* ErCu4Al8 (I4/mmm): r²SCAN ε$_{1}$ at 633 nm -3.7, imaginary part of the dielectric function at 633 nm 34
* orthorhombic YMg$_{2}$Ni (Cmcm): r²SCAN EFG V$_{zz}$ (Ni) 2.85 ×10²¹ V/m², EFG asymmetry parameter η at the Ni site 0.73, absolute value of eQV_zz/h at the nickel nucleus 11.2 MHz, position of the highest-frequency peak in the nickel NQR spectrum 6.06 MHz
* Ba2Ca3Rh2 (C2/m): r²SCAN stiffness coefficient c$_{46}$ -0.9 GPa
* tetragonal CaHgCdF$_{6}$ (P4$_{2}$nm): r2SCAN shifted to the HSE06 gap refractive index n (λ → ∞) 1.54, optical dielectric constant 2.36, real refractive index (589 nm) 1.55, zero-frequency electronic birefringence Δn(0) 0.029, birefringence at a wavelength of 589 nm 0.030, Abbe value 52
* C12H11NO3 (Pc): r2SCAN+rVV10 ΔE(VB1–VB2) 0.00 eV
* orthorhombic Cr$_{2}$PdPt$_{5}$ (Pbam): r²SCAN Cr spin moment magnitude (with SOC) 3.26 Bohr magnetons
* tetragonal MgSc$_{8}$S$_{4}$ (I4/m): r²SCAN mean Bader charge on magnesium atoms -1.15 e, mean Bader charge on scandium atoms 1.09 e, mean Bader charge on sulfur atoms -1.90 e
* orthorhombic Sc$_{2}$ZrAs$_{3}$ (Pnma): r²SCAN mean Bader charge on scandium atoms 1.65 e, mean Bader charge on zirconium atoms 1.75 e, mean Bader charge on arsenic atoms -1.69 e